Calculated properties

Calculations on the (100) surface of Ti2MoAl3 (Cmmm) (6.1 Å film) with DFT (r2SCAN) yield a surface energy of 1.8 J m-2.